First-principles data

With r2SCAN meta-GGA, we obtain for AlRhRuTi (space group #99) a Voigt-Reuss-Hill Poisson ratio ν$_{VRH}$ of 0.282, a longitudinal wave speed c$_{L}$ in a polycrystal of 6.671 km/s, a speed of sound (shear waves, polycrystal) of 3.679 km/s and a Debye temperature (elastic) of 507.5 K.